DFT results

Compound	Symmetry	System	Functional	Remark	Result
the gas-phase reaction Lu(NMe2)3 → Lu(NMe2)2 + NMe2	-	-	a collision-limit estimate on ωB97M-V//PBE0-D3(BJ)	not checked against measurements	log10 of the upper limit to the high-pressure-limit rate constant (s⁻¹) at 200 °C -18.0; log10 of the upper limit to the high-pressure-limit rate constant (s⁻¹) at 300 °C -11.4; log10 of the upper limit to the high-pressure-limit rate constant (s⁻¹) at 400 °C -6.8
the gas-phase reaction IrCp(CO)(SMe2) → IrCp(CO) + Me2S	-	-	a collision-limit estimate on CCSD(T)//PBE0-D3(BJ)	not checked against measurements; a ground state's spin is unsure	log10 of the upper limit to the high-pressure-limit rate constant (s⁻¹) at 200 °C -4.1; log10 of the upper limit to the high-pressure-limit rate constant (s⁻¹) at 300 °C 0.0; log10 of the upper limit to the high-pressure-limit rate constant (s⁻¹) at 400 °C 3.0
reaction Ti(N(CH3)2)2(NH3)* → Ti(N(CH3)2)(NH3)* + N(CH3)2* on N/Ti-terminated TiN(100)	-	-	RPBE//rev-vdW-DF2	a lower path, on which other bonds change too, may exist	transition-state energy relative to the adsorbed reactant 1.63 eV
wurtzite AlN with B on 16.7% of the cation sites, with the dopants confined to every second basal plane	-	stress-free, Al40B8N48 cell	r2SCAN+rVV10	-	c-axis longitudinal speed of sound under open-circuit conditions 11.57 km/s
gaseous IrCp(N2)	-	name: (cyclopentadienyl)(dinitrogen)iridium	B2GP-PLYP-D3(BJ)//ωB97X-D3(BJ)	the singlet is spin-contaminated, so the true gap is probably about twice this	ΔE(triplet → singlet) excluding zero-point energy 0.13 eV
clean iridium (111) surface	-	reaction Cu(acac)2 → Cu(acac)* + acac* (dissociative adsorption), surface cell area 1.02 nm²	transition-state theory on r2SCAN+rVV10	this method missed its lab check on barriers; a higher saddle may lie on the way; a lower path may exist; crowded by its periodic images; the saddle covers only a later part of the step	log₁₀ of the first-order rate constant for crossing the barrier from the start of the path, in s⁻¹, at 100 °C 11.4; log₁₀ of the first-order rate constant for crossing the barrier from the start of the path, in s⁻¹, at 200 °C 11.6; log₁₀ of the first-order rate constant for crossing the barrier from the start of the path, in s⁻¹, at 300 °C 11.8; log₁₀ of the first-order rate constant for crossing the barrier from the start of the path, in s⁻¹, at 400 °C 11.9
a-InGaZnO (In:Ga:Zn = 4:2:3)	-	Ga atom (bonded to 5 O; 3.21 Å from the defect) at an O vacancy holding one H (charge -1; as H on metal; the missing O was bonded to 2 In and 1 Ga; nearest metals Ga at 1.7 Å, In at 2.1 Å, Zn at 2.7 Å, In at 3.4 Å and Zn at 3.5 Å)	HSE06 on r2SCAN geometries	such values missed their lab check; a learned potential made the glass; it may ionize in a larger cell; metals trap two of the electrons, and in HSE06 such forms are almost never as stable as charge +1; includes a lasting rearrangement of the glass	C_Q(⁷¹Ga) 8.3 MHz
α-cristobalite SiO$_{2}$(101) surface with a single-silanol density of 4.9 nm⁻²	-	(dimethylamino)trimethylsilane adsorbed, 10 Pa gas pressure, 1.63 nm² cell	transition-state theory on r2SCAN+rVV10	not checked against measurements	log10 of the equilibrium fractional coverage of the molecular (non-dissociated) precursor state at 250 °C, ignoring its reactions -4.8
Pt5ZnP	P4/mmm	r2SCAN structure	LAK	-	ρλ along the a axis at constant λ 15.0 ×10⁻¹⁶ Ω m²; ρλ along the c axis at constant λ 14.5 ×10⁻¹⁶ Ω m²; resistivity scaling figure of merit ρλ (constant-λ approximation, from orientation-averaged σ) 14.9 ×10⁻¹⁶ Ω m²
a-InGaZnO (In:Ga:Zn = 2:1:1)	-	O atom (bonded to 1 In, 1 Ga and 1 Zn; 2.69 Å from the defect) at interstitial H (charge -1; as H on metal; nearest metals Zn at 1.7 Å, In at 2.0 Å, Ga at 2.7 Å, In at 3.2 Å and In at 3.3 Å)	DFT (r2SCAN)	not checked against measurements; a learned potential made the glass; usually not the lowest form at this charge; without the cell's charged background, about 0.2 eV higher per unit of positive charge; with the core hole its sign may differ	ΔE$_{B}$(O 1s, initial state) with respect to the pristine-film O average -0.10 eV; defect-induced initial-state shift in the O 1s binding energy of the same atom -0.29 eV
AlCl3/Si(111):Cl, with each top-layer Si bonded to a single Cl	-	molecular adsorbate, areal density 0.87 nm⁻²	CCSD(T)-corrected RPA+rSE//r2SCAN+rVV10	not checked against measurements; counts from the monomer, though the vapour can be largely dimers	adsorption energy E$_{ads}$ (negative = exothermic) -0.34 eV
a-InGaZnO (In:Ga:Zn = 2:3:1)	-	In atom (neighbours O at 2.04, 2.11, 2.14, 2.20 and 2.25 Å; nearest metal Zn at 3.06 Å; 4.73 Å from the defect) at an O vacancy (charge +1; the missing O was bonded to 1 In, 1 Ga and 2 Zn; nearest metals Zn at 1.9 Å, Zn at 1.9 Å, Ga at 2.0 Å, In at 2.4 Å and In at 3.3 Å)	HSE06 on r2SCAN geometries	not checked against measurements; a learned potential made the glass; the structure isn't a minimum in HSE06; this method's Ga and In couplings were 30 to 70% too small in two measured radicals; the isotropic part lacks core polarization; this form is never the stable one in HSE06	isotropic hyperfine parameter a for In-115 48.7 MHz; A$_{min}$(¹¹⁵In) (hyperfine principal value of smallest magnitude) 48.2 MHz; principal ¹¹⁵In hyperfine coupling constant of intermediate magnitude 48.4 MHz; principal hyperfine parameter A$_{ii}$ of ¹¹⁵In (largest in magnitude) 49.5 MHz
O-deficient Ca-doped monoclinic Hf$_{0.5}$Zr$_{0.5}$O$_{2}$ (P21/c), 3.12% of cations replaced by Ca, 1.56% of O sites vacant to balance the dopant and 1.56% more vacant and uncompensated	-	zero stress, one Zr$_{16}$Hf$_{15}$CaO$_{62}$ special quasirandom structure (SQS)	DFT (PBEsol)	not checked against measurements	smallest of the three pseudocubic lattice parameters 5.121 Å; intermediate-length cell edge in the pseudocubic setting 5.194 Å; pseudocubic long-axis length 5.291 Å
4H-SiC	P63mc	Be on C's site, on the quasi-cubic site of C, net spin 1 μB at charge +3 and 0 μB at charge +2	hybrid DFT (HSE06)	it has rearranged away from the named sites	trap level E$_{t}$ − E$_{v}$ (3+/2+) 0.78 eV; trap depth E$_{c}$ − E$_{t}$ (3+/2+) 2.36 eV
polar Pca2₁ phase of Hf$_{0.25}$Zr$_{0.75}$O$_{2}$ with 3.12 cat.% Ge	-	fully relaxed (zero stress), one Zr$_{24}$Hf$_{7}$GeO$_{64}$ SQS realization, single ferroelectric domain, Voigt axes 1 ∥ long lattice vector and 3 ∥ P counted from fluorite	DFT-LDA	not checked against measurements	stiffness coefficient C44 85 GPa; stiffness coefficient C55 88 GPa; stiffness coefficient C66 126 GPa
Gd-doped polar orthorhombic ZrO$_{2}$ (Pca2₁) with Gd on 12.5% of cation sites and charge-compensating vacancies on 3.12% of O sites	-	Zr$_{28}$Gd$_{4}$O$_{62}$ SQS (one configuration), (111) film, in-plane strain +2% biaxial, single domain, long axis labelled 1, polarization axis labelled 3 with its sense taken from the fluorite parent	DFT (r2SCAN)	not checked against measurements; the polar phase is strongly distorted; a more distorted form of the stress-free polar phase is lower	e$_{31}$ -2.08 C m⁻²; e$_{32}$ -2.19 C m⁻²; e$_{15}$ -0.15 C m⁻²; e$_{24}$ 0.95 C m⁻²
reaction BF* + H* → HF* + B* on Mo(110)	-	-	rev-vdW-DF2	this method missed its lab check; only an estimate, as no saddle converged	E$_{TS}$ − E$_{IS}$, with the reactants adsorbed separately as the initial state 2.57 eV
inward diffusion of N at the Cu(111) surface	-	2.0 N atoms/nm², from its most stable site up to 2.15 Å deep to that 2.15 to 4.3 Å deep	r2SCAN+rVV10 + harmonic transition-state theory on rescaled rev-vdW-DF2 geometries and vibrations	-	decadic logarithm of the 200 °C rate coefficient in s⁻¹ -7.4; decadic logarithm of the 300 °C rate coefficient in s⁻¹ -3.9; decadic logarithm of the 400 °C rate coefficient in s⁻¹ -1.4
gas-phase dissociation TiMe4⁺ (rearranged) → TiMe3⁺ + CH3	-	-	ωB97M-V//ωB97X-D3(BJ)	not checked against measurements	dissociation energy at 0 K 2.55 eV
an isolated pair of neutral Ca and Sb atoms	-	lowest electronic state found, spin-unrestricted	scalar-relativistic CCSD(T)	unlike r2SCAN's	2M_S at R = 0.25 Å 3
amorphous InGaZnO$_{4}$ quenched at 3 K/ps	-	O atom (bonded to 2 In and 1 Ga; to 2 In and 2 Ga without the defect; 3.22 Å from the defect) at an O vacancy (charge 0; the missing O was bonded to 1 In, 1 Ga and 2 Zn; nearest metals Zn at 1.4 Å, Zn at 1.7 Å, In at 2.3 Å, Ga at 2.7 Å and Ga at 3.1 Å)	DFT (r2SCAN)	not checked against measurements; a learned potential made the glass; includes a lasting rearrangement of the glass; with the core hole its sign may differ	ΔE$_{B}$(O 1s, initial state) with respect to the pristine-film O average -0.43 eV; defect-induced initial-state shift in the O 1s binding energy of the same atom -0.17 eV
amorphous indium-gallium oxide (1:1 In:Ga)	-	O atom (bonded to 2 In and 2 Ga at 1.82 to 2.45 Å), sample 1, generated by quenching, no defect introduced	HSE06 on r2SCAN geometries	such values missed their lab check; a learned potential made the glass	C_Q(¹⁷O) -2.98 MHz
gas-phase cleavage of the parent ion CHF$_{2}$Cl⁺ into the fragment ion CHFCl⁺ and atomic F	-	-	ωB97M-V//ωB97X-D3(BJ)	not checked against measurements; may be wrong, to judge by measurements	dissociation energy at 0 K 1.53 eV
amorphous Si3N4 with 4.3 NH2 and 4.3 NH per nm²	-	(cyclopentadienyl)trimethoxohafnium adsorbed on a full inhibitor layer of acetylacetone (enol) (bound by Hacac + NH2* → C5H7O2* + NH3; 3.4 per nm²), 1.16 nm² cell	r2SCAN+rVV10	not checked against measurements; one patch of a glass that a learned potential made; the slab has a lower form	non-dissociative adsorption energy (negative if bound) -0.87 eV